DFT results

| Formula | Symmetry | Case | Method | Result |
|---|---|---|---|---|
| BeB2N2 | P3m1 | - | r²SCAN | theoretical band gap 1.42 eV |
| Cd3ZnO4 | Pmn21 | N atom occupying an O lattice site | r²SCAN, against HSE06's band edges | defect's donor level, below the conduction-band bottom 0.81 eV; defect's deepest level, from the nearer band edge 0.49 eV |